DFT results

crystal & symmetry & case & functional & remark & result & measured \\
\hline
barium hafnium nitride BaHfN2 & #160 & (11-20)-oriented surface, slab thickness = 3.6 Å & HSE06 hybrid DFT & - & valence band maximum below the vacuum level 3.67 eV & - \\
Ti2CN & #166 & (11-20)-oriented surface, slab thickness = 9.0 Å & DFT (PBE) & - & calculated VBM–CBM gap 0.00 eV & - \\
Ga3As2P & #119 & (100)-oriented surface, slab thickness = 6.0 Å & DFT (PBE) & - & valence band maximum below the vacuum level 5.09 eV & - \\
Ag-Cu-Sn compound Ag2CuSn & #11 & (010)-oriented surface, slab thickness = 9.1 Å & DFT (PBEsol) & - & work function Φ 4.53 eV & - \\
orthorhombic thallous iodide & - & - & HSE06@PBE & - & calculated minimum vertical band gap 2.530 eV & band gap = 2.79 eV \\
tantalum titanium carbide Ta2TiC3 & #71 & - & DFT (PBE) & - & cell volume per atom 10.9 Å3/atom & - \\
B20 PtAl & #198 & (001)-oriented surface, slab thickness = 9.7 Å & DFT (PBEsol) & - & mean nearest-neighbour distance 2.537 Å; extent of the slab's atomic coordinates along the surface normal 8.007 Å; smallest interatomic separation 2.494 Å & - \\
metallic rhodium & #225 & (311)-oriented surface, slab thickness = 3.4 Å & DFT (PBE) & doubtful: it includes the strain energy of another functional's geometry & E_surf 2.52 J m⁻² & - \\